Formula, Space group, Theory, Result
AgIn₂AsTe₂, I4̄m2, r2SCAN with independent particles and HSE06's gap, spread in the absorption edge across light polarizations 0.32 eV; high-frequency dielectric constant ε∞ in the independent-particle approximation 9.91; photovoltaic efficiency limit for an absorber thickness of 500 nm 19.9 %; optical absorption coefficient α at 589 nm 11.64 per μm
LaMnN₃, C2/m, r2SCAN with independent particles and HSE06's gap, spread in the absorption edge across light polarizations 0.12 eV; high-frequency dielectric constant ε∞ in the independent-particle approximation 8.97; photovoltaic efficiency limit for an absorber thickness of 30 nm 7.2 %; optical absorption coefficient α at 589 nm 0.00 per μm